Computed values

According to PBE, Ta₃Nb₄N₇ in C2/m, monoclinic has a formation energy of -1.14 eV per atom.
According to PBE, LiCa₂Mg in Fm3̄m, cubic has a density of states within about 0.2 eV of the Fermi level of 1.101 states/eV per atom and a mean Fermi velocity of 4.399 10⁵ m/s.
According to PBE, AsAlO3 in R3m (at 3 GPa) has a mean electron effective mass of 0.71 electron masses.
At the GFN1-xTB (tight binding) level, In7BAs8 in Pmm2 shows a lowest optical phonon at the zone centre (negative if imaginary) of -312.4 cm⁻¹.
According to MACE-MPA-0 (machine-learned potential), BaSrZrTiO₆ in Pmm2, orthorhombic (uniaxial strain ε = -1.5% along [001]) has an energy relative to the unstrained cell of 1.368 meV/atom and a uniaxial stress, positive in tension of -2.156 GPa.
At the SevenNet-l3i5 (machine-learned potential) level, Na₃Bi₂PS₆ in P3̄m1, trigonal shows a volume of 22.6 Å³ per atom.
At the PET-OMat-S (machine-learned potential) level, Si₂GeSn in P3m1, trigonal shows a volume of 24.8 Å³ per atom.
According to r2SCAN, Co₃Ni₃Sn₄S₄ in Cm, monoclinic (-0.8% biaxial strain parallel to (001)) has a density of states within about 0.4 eV of the Fermi level of 0.565 states/eV per atom.
At the PBE level, rock salt vanadium carbide in Fm3̄m, cubic (same cell size and shape as VN) shows a bulk modulus of 343 GPa.
At the PET-OMAD-S (machine-learned potential) level, Ba2BiTaO6 in C2/m (-0.5% biaxial strain in the (001) plane) shows a volume of 15.5 Å³ per atom.
According to PBE, Ga₆AlP₇ in R3m, rhombohedral (uniaxial strain ε = +3% along [112̄0]) has a volume of 21.2 Å³ per atom.
At the LAK level, HfV₃O₈ in C222, orthorhombic (remark: doubtful: it includes the strain energy of another functional's geometry) shows a formation energy of -2.94 eV per atom.
According to PBE, TiWNi₄ in C2/m, monoclinic has a shortest distance from W to its first shell of neighbours of 2.576 Å and a longest distance from W to its first shell of neighbours of 2.749 Å.
At the r2SCAN level, silica (SiO₂) in C222₁, orthorhombic ((100) biaxial strain, ε∥ = -4.5%, ε⊥ = 0) (remark: doubtful) shows a hole mass (harmonic mean over directions) of 2.179 m_e.
At the r2SCAN+D3(BJ) level, Si₇C₆Ge in Cm, monoclinic (remark: doubtful: it includes the strain energy of another functional's geometry) shows a formation energy of 0.46 eV per atom.
At the optB86b-vdW level, HfZrTa₂Si₄ in Pmmm, orthorhombic shows a density of states within about 0.2 eV of the Fermi level of 0.447 states/eV per atom.
According to PBE, hexagonal BaVSe₃ (+1.5% biaxial strain parallel to (0001)) has a calculated band gap of 0.00 eV.
At the EAM (force field) level, Ti in Fm-3m shows a bulk modulus of 99 GPa. As measured, Ti (phase not stated) has a bulk modulus of 109 GPa (120 K).
According to PBEsol, CrB-type manganese monoboride has a density of states at the Fermi level of 0.493 states/eV per atom, a mean Fermi velocity of 3.140 10⁵ m/s, a spin polarisation near the Fermi level of 4.95 % and a largest spin moment on one atom of 1.809 μB.
According to PBEsol, Ti2WMoAl12 in I4/mmm has a density of states within about 0.4 eV of the Fermi level of 0.351 states/eV per atom.
According to LDA, Ni2GaAs in Pmn21 has a calculated band gap of 0.00 eV.
At the PBEsol level, alpha-lead dioxide (+2% biaxial strain parallel to (100)) shows a longest distance from Pb to its first shell of neighbours of 2.235 Å and a strain normal to the (100) plane of -2.393 %.
At the PBEsol level, tin carbide (SnC) in P3m1, trigonal shows a calculated band gap of 0.84 eV.
According to PBE, GaY3N4 in P3m1 has a lowest optical phonon at the zone centre (negative if imaginary) of 85.34 cm⁻¹.